DFT results

LiMnO4·3H2O (P63mc) by r2SCAN+rVV10 -> EFG tensor eigenvalue V_zz for Li 0.038 ×10²¹ V/m², Li quadrupolar asymmetry parameter η_Q 0.00, magnitude of C_Q(Li) 0.037 MHz, highest Li NQR frequency 0.018 MHz, EFG tensor eigenvalue V_zz for Mn -0.30 ×10²¹ V/m², Mn quadrupolar asymmetry parameter η_Q 0.00
C1 Ga1 Sc2 Y1 (P4/mmm, no. 123) by r2SCAN meta-GGA -> EFG tensor eigenvalue V_zz for Ga 2.88 ×10²¹ V/m², Ga quadrupolar asymmetry parameter η_Q 0.00, magnitude of C_Q(Ga) 11.9 MHz, highest Ga NQR frequency 5.96 MHz, EFG tensor eigenvalue V_zz for C 0.11 ×10²¹ V/m², C quadrupolar asymmetry parameter η_Q 0.00
Ag1 Li1 Te4 Y2 (P2/m, no. 10) by r2SCAN+rVV10 -> EFG tensor eigenvalue V_zz for Li 0.008 ×10²¹ V/m², Li quadrupolar asymmetry parameter η_Q 0.22, magnitude of C_Q(Li) 0.0082 MHz, highest Li NQR frequency 0.0041 MHz, EFG tensor eigenvalue V_zz for Ag 0.42 ×10²¹ V/m², Ag quadrupolar asymmetry parameter η_Q 0.09
Ce2 Mg1 Rb2 S6 (C2/m, no. 12) by r2SCAN+rVV10 -> EFG tensor eigenvalue V_zz for Rb -5.99 ×10²¹ V/m², Rb quadrupolar asymmetry parameter η_Q 0.07, magnitude of C_Q(Rb) 19.3 MHz, highest Rb NQR frequency 9.68 MHz, EFG tensor eigenvalue V_zz for Ce 8.75 ×10²¹ V/m², Ce quadrupolar asymmetry parameter η_Q 0.06
Be1 F4 Na1 Tl1 (P21/m, no. 11) by r2SCAN+rVV10 -> EFG tensor eigenvalue V_zz for Na -0.72 ×10²¹ V/m², Na quadrupolar asymmetry parameter η_Q 0.75, magnitude of C_Q(Na) 1.82 MHz, highest Na NQR frequency 0.992 MHz, EFG tensor eigenvalue V_zz for Tl 7.19 ×10²¹ V/m², Tl quadrupolar asymmetry parameter η_Q 0.82
Fr2 Pb1 Po1 Se1 (P21/m, no. 11) by r2SCAN+rVV10 -> EFG tensor eigenvalue V_zz for Pb -30.2 ×10²¹ V/m², Pb quadrupolar asymmetry parameter η_Q 0.00, EFG tensor eigenvalue V_zz for Po -59.6 ×10²¹ V/m², Po quadrupolar asymmetry parameter η_Q 0.43, EFG tensor eigenvalue V_zz for Se 23.2 ×10²¹ V/m², Se quadrupolar asymmetry parameter η_Q 0.12
C20H13BrO5 (P-1) by r2SCAN+rVV10 -> EFG tensor eigenvalue V_zz for Br 76.2 ×10²¹ V/m², Br quadrupolar asymmetry parameter η_Q 0.12, magnitude of C_Q(Br) 569 MHz, highest Br NQR frequency 285 MHz
Ga4 Ir2 Sc1 (R-3m, no. 166) by r2SCAN meta-GGA -> EFG tensor eigenvalue V_zz for Sc 0.31 ×10²¹ V/m², Sc quadrupolar asymmetry parameter η_Q 0.00, magnitude of C_Q(Sc) 1.63 MHz, highest Sc NQR frequency 0.349 MHz
Hf1 Li4 O6 Pd1 (C2, no. 5) by r2SCAN meta-GGA -> EFG tensor eigenvalue V_zz for Hf 6.80 ×10²¹ V/m², Hf quadrupolar asymmetry parameter η_Q 0.16, magnitude of C_Q(Hf) 554 MHz, highest Hf NQR frequency 118 MHz
HfZrAu2Ga2 (P-6m2) by r2SCAN meta-GGA -> EFG tensor eigenvalue V_zz for Hf -9.90 ×10²¹ V/m², Hf quadrupolar asymmetry parameter η_Q 0.00, magnitude of C_Q(Hf) 807 MHz, highest Hf NQR frequency 173 MHz, EFG tensor eigenvalue V_zz for Zr -6.53 ×10²¹ V/m², Zr quadrupolar asymmetry parameter η_Q 0.00
Ag2 Ga1 Se4 Te1 (P1, no. 1) by r2SCAN+rVV10 -> EFG tensor eigenvalue V_zz for Ga 1.71 ×10²¹ V/m², Ga quadrupolar asymmetry parameter η_Q 0.42, magnitude of C_Q(Ga) 7.06 MHz, highest Ga NQR frequency 3.63 MHz, EFG tensor eigenvalue V_zz for Te -68.1 ×10²¹ V/m², Te quadrupolar asymmetry parameter η_Q 0.19
Ag1 Ca2 Cu3 Sb4 (P-4m2, no. 115) by r2SCAN meta-GGA -> EFG tensor eigenvalue V_zz for Ca 1.05 ×10²¹ V/m², Ca quadrupolar asymmetry parameter η_Q 0.02, magnitude of C_Q(Ca) 1.03 MHz, highest Ca NQR frequency 0.222 MHz, EFG tensor eigenvalue V_zz for Ag -1.77 ×10²¹ V/m², Ag quadrupolar asymmetry parameter η_Q 0.00
Mg2 Ru1 Zn3 (R-3m, no. 166) by r2SCAN meta-GGA -> EFG tensor eigenvalue V_zz for Mg 1.90 ×10²¹ V/m², Mg quadrupolar asymmetry parameter η_Q 0.00, magnitude of C_Q(Mg) 9.16 MHz, highest Mg NQR frequency 2.75 MHz, EFG tensor eigenvalue V_zz for Ru -4.39 ×10²¹ V/m², Ru quadrupolar asymmetry parameter η_Q 0.00
ZrPdIn5 (P4/mmm) by r2SCAN meta-GGA -> EFG tensor eigenvalue V_zz for Zr -3.36 ×10²¹ V/m², Zr quadrupolar asymmetry parameter η_Q 0.00, magnitude of C_Q(Zr) 14.3 MHz, highest Zr NQR frequency 4.29 MHz, EFG tensor eigenvalue V_zz for Pd 0.33 ×10²¹ V/m², Pd quadrupolar asymmetry parameter η_Q 0.00
Na2SrGeI6 (R3) by r2SCAN+rVV10 -> EFG tensor eigenvalue V_zz for Sr 0.184 ×10²¹ V/m², Sr quadrupolar asymmetry parameter η_Q 0.00, magnitude of C_Q(Sr) 1.36 MHz, highest Sr NQR frequency 0.226 MHz, EFG tensor eigenvalue V_zz for Ge -0.046 ×10²¹ V/m², Ge quadrupolar asymmetry parameter η_Q 0.00
Cl6 Ir1 K1 (F-43m, no. 216) by r2SCAN+rVV10 -> EFG tensor eigenvalue V_zz for K 0.00 ×10²¹ V/m², EFG tensor eigenvalue V_zz for Ir 0.00 ×10²¹ V/m², EFG tensor eigenvalue V_zz for Cl 21.6 ×10²¹ V/m², Cl quadrupolar asymmetry parameter η_Q 0.08, magnitude of C_Q(Cl) 42.7 MHz, highest Cl NQR frequency 21.4 MHz